DFT results

We ran HSE06+D3(BJ) on Mo substituting for Al near the interface of amorphous Al<sub>2</sub>O<sub>3</sub> on single-layer MoS<sub>2</sub> (2.0 Å into the amorphous Al2O3 from interface 1, at a site bonded to 4 O) (remark: one site in one model; this method missed its lab check) and found that its a<sub>iso</sub> (95Mo, atom with the most spin, q = +1) is 79.7 MHz.